Calculated properties

rutile SnO2 (space group P4_2/mnm), point defect Fe_Sn, net spin 4 μB at charge 0 and 5 μB at charge -1 / DD-r2SCAN / offset ΔQ of the potential energy curve minima for charge states 0 and -1 1.56 amu^½ Å / largest shift in atomic position between the relaxed 0 and -1 charge states 0.12 Å